First-principles data

r2SCAN molecular dynamics gives one impact of a neutral 50 eV Ar atom on NH2- and NH-terminated a-Si3N4 (rearranged structure) (incident at 55° from the normal, on a line that passes 1.34 Å from H 2.4 Å below the top and 1.36 Å from N 3.0 Å below the top, slab at 0 K, depths below the host's highest atom, negative above it) (remark: one trajectory, not a mean; a learned potential made the glass) a projectile depth after 26.6 fs of 1.47 Å, a projectile depth after 31.4 fs of 1.68 Å, a projectile depth after 43.6 fs of 1.95 Å, a projectile depth after 48.8 fs of 1.90 Å, a projectile depth after 83.6 fs of 1.07 Å and a projectile depth after 117.3 fs of -0.04 Å.